Simulation summary

Formula	Symmetry	Case	Method	Remark	Result
amorphous InGaZnO_x (In/Ga/Zn molar ratio 4/2/3)	-	hydroxyl's O at interstitial H (charge -1; with two electrons trapped on metals)	r2SCAN ΔSCF	a learned potential made the glass; without the cell's charged background, about 0.2 eV higher per unit of positive charge; most sites may ionize in a larger cell; some sites include a lasting rearrangement of the glass; most sites are probably less stable than at charge +1	core-level O 1s binding-energy shift (relative to its element's mean in the defect-free film, mean over 23 sites) 1.09 eV; core-level O 1s binding-energy shift (relative to its element's mean in the defect-free film, lowest of 23 sites) 0.53 eV; core-level O 1s binding-energy shift (relative to its element's mean in the defect-free film, highest of 23 sites) 1.89 eV; core-level O 1s binding-energy shift (relative to its element's mean in the defect-free film, mean over the 3 sites where it's bonded to 1 Ga and 1 Zn) 1.29 eV; core-level O 1s binding-energy shift (relative to its element's mean in the defect-free film, mean over the 4 sites where it's bonded to 2 In) 0.88 eV; core-level O 1s binding-energy shift (relative to its element's mean in the defect-free film, mean over the 5 sites where it's bonded to 2 In and 1 Zn) 0.99 eV
HF-promoted aqueous hydrolysis of SiCl2(OH)-Cl at the Si-Cl bond	-	3 further explicit waters, etchant at 1 mol/L, associative path	r2SCAN-D4/SMD//B3LYP-D4	this method missed its lab check	Gibbs energy of the product complex relative to the separated reactants (25 °C) -28.4 kJ/mol
WOCl4 adsorbed on bare NiAl(110)	-	coverage 1.08 per nm², intact	r2SCAN+rVV10	partly dissociated, with a bond stretched by over 18%	net Bader charge on the adsorbate -1.78 e; work function change on adsorption 0.66 eV; magnitude of the adsorbate's Hirshfeld spin moment 0.67 μB
a-SiCN:H with 39 at.% H (modeled as Si36N22C28H54)	-	reaction Si-N + H2 → Si-H + H-N of one molecule with one Si-N bond, at one 1.77 Å bond picked for a low product, with the attacked Si bonded to 1 H, 1 N and 2 C, and the leaving N to 1 H and 2 Si at angles of 114° and 121° to the bond	transition-state theory on r2SCAN+rVV10	not checked against measurements; the glass is a bond-switching model; may be several orders of magnitude too high; no tunnelling or back reaction	log10 of the rate constant in s⁻¹ (once the molecule is beside the bond, 25 °C) -28.9; log10 of the rate per bond in s⁻¹ (in equilibrium with the gas at 1 bar, 25 °C) -30.9
amorphous Si3N4 slab bearing 4.3 NH2 and 4.3 NH per square nanometer of surface	-	etch step (*N)2SiF2 + H2O(g) → (*N)SiF2(OH) + *NH (H2O breaking the Si-N back bond; once the site has reacted with 1 HF), at the Si that starts bonded to F at 1.59, F at 1.60, N at 1.72 and N at 1.73 Å, whose 1.72 Å bond breaks, 1.16 nm² cell	r2SCAN+rVV10	its edge-sharing tetrahedra may be unusually reactive; one patch of a glass that a learned potential made; one site of one small amorphous model; the surface is metastable, as it has a lower form	length of the new Si-O bond in the product 1.62 Å; length of the new N-H bond in the product 1.02 Å
organosilicate glass (SiCOH) with CH2 as a quarter of its bridges (modelled as Si32C16O48H32)	-	one Xe atom	transition-state theory on rev-vdW-DF2 on r2SCAN+rVV10 geometries	not checked against measurements; the glass is a bond-switching model; uncertain by an order of magnitude or more; a real film may be far more permeable	log10 of the permeability in mol/(m s Pa) (dilute gas, 200 °C, median over 5 cells) -30.9; log10 of the permeability in mol/(m s Pa) (dilute gas, 400 °C, median over 5 cells) -25.9
ordered Hf0.5Zr0.5O2	Pc, monoclinic	substitutional Ga on the Hf site (Ga_Hf), polar orthorhombic phase, Hf and Zr in alternate (001) planes, charge +1, spin 1, about C1 symmetry, nucleus: O with 1 Hf at 2.05 Å and 2 Zr at 2.05 to 2.17 Å, 2.77 Å from the atom with the most spin	HSE06	a lower, rearranged state exists	net p spin on the atom (in its PAW sphere) 0.030 electrons
tantalum silicide TaSi2	P6_222, hexagonal	Mo interstitial (Mo_i)	r2SCAN	not checked against measurements	solution energy (against bulk Mo) 5.14 eV
pseudomorphic Os on Ta(110)	-	2 monolayers	r2SCAN+rVV10	-	work function 5.04 eV; shortest distance from the first layer to substrate Ta 2.67 Å; Bader charge per atom of the first layer -0.40 e; magnitude of the top layer's Hirshfeld spin moment per atom 0.00 μB; top layer's d-band centre relative to the Fermi level -1.53 eV
the gas-phase ion-pair formation e⁻ + Zn(EtCp) → Zn⁺ + EtCp⁻ + e⁻	-	-	PBE0-D3(BJ)//ωB97X-D3(BJ)	not checked against measurements	thermochemical threshold energy at 0 K 8.29 eV
monoclinic (P21/c) HfO2 with Sr on 6.25% of the cation sites and compensating vacancies on 3.12% of the O sites, with the dopants filling adjacent cation planes in turn, normal to the polar phase's c axis	-	stress-free, Hf30Sr2O62 cell	r2SCAN+rVV10	-	effective coordination number of Sr 4.8; mean bond length of Sr 2.360 Å; effective coordination number of Hf 6.7; mean bond length of Hf 2.126 Å; effective coordination number of O 3.4; mean bond length of O 2.132 Å
adsorbed platinum cluster of 3 atoms on clean TiN(100)	-	lowest form found, unreacted with the surface	PBEsol	the same calculation in r2SCAN+rVV10 missed its lab check	binding energy per atom against isolated adatoms (positive if bound) 0.83 eV; energy to detach one atom as an isolated adatom 1.71 eV; energy per atom relative to the bulk metal 1.26 eV
amorphous Ga-Zn mixed oxide with a molar Ga-to-Zn ratio of 1:5	-	Zn atom (neighbours O at 1.89, 1.91, 1.99 and 2.05 Å; nearest metal Zn at 2.85 Å; 6.27 Å from the defect) at an O vacancy holding one H (charge 0; as H on metal; the missing O was bonded to 1 Ga and 3 Zn; nearest metals Ga at 1.7 Å, Zn at 2.2 Å, Zn at 2.3 Å, Zn at 2.7 Å and Zn at 3.3 Å)	HSE06 on r2SCAN geometries	not checked against measurements; a learned potential made the glass; it may ionize in a larger cell; the isotropic part lacks core polarization; this form is never the stable one in HSE06	isotropic ⁶⁷Zn hyperfine coupling 12.7 MHz; principal ⁶⁷Zn hyperfine value (smallest in size) 11.8 MHz; principal ⁶⁷Zn hyperfine value (middle in size) 12.1 MHz; principal ⁶⁷Zn hyperfine value (largest in size) 14.1 MHz
reaction in water in which ethaneperoxoic acid oxidizes the germanium cluster model Ge(GeH3)2F-H at its Ge–H bond	-	3 further explicit waters, etchant at 1 mol/L, multistep oxidation	ωB97M-V/C-PCM//B3LYP-D4	this method missed its lab check; probably too high, as this functional overestimates saddles with a long O-O bond	Gibbs energy of the second transition state relative to the separated reactants (Ge-O forms, H-O forms, Ge-H breaks, Ge-O breaks and O-O breaks, 25 °C) 130.9 kJ/mol
rutile O2Sn	-	substitutional Cd on the Sn site (Cd_Sn)	DD-RSH-CAM	a charge may not be stable	zero phonon line (electron capture at charge -1) 2.23 eV; relaxation energy (electron capture at charge -1) 0.71 eV; mean phonon energy (electron capture at charge -1) 67 meV; lower bound on the Huang Rhys factor (electron capture at charge -1) 10.6; classical barrier to nonradiative capture (electron capture at charge -1) 0.82 eV; emission peak if radiative (electron capture at charge -1) 1.52 eV
Ni substituting for one Si atom at a depth of 4.2 Å in Si-terminated RhSi(011) (MnP structure)	-	axes b < a < c	BEEF-vdW on rescaled rev-vdW-DF2 geometries	the same calculation in rev-vdW-DF2 missed its lab check on pure metals	substitution energy (Ni taken from ferromagnetic solid Ni, Si returned to solid Si) 2.51 eV